[GGA-PBEsol] NaHSe in Pmn2_1, No. 31: calculated direct gap E_g^dir = 2.35 eV
[HSE] CaSiN2 in Pca2_1, No. 29: calculated direct gap E_g^dir = 5.18 eV [lab value: CaSiN2 (orthorhombic, Pbca): optical gap = 4.16 eV (powder, diffuse reflection spectrum)]
[HSE] sodium silver bromide NaAg3Br4 in Pm-3m, No. 221: calculated direct gap E_g^dir = 3.88 eV
[HSE] Cs2S2O7 in C2, No. 5: calculated direct gap E_g^dir = 6.88 eV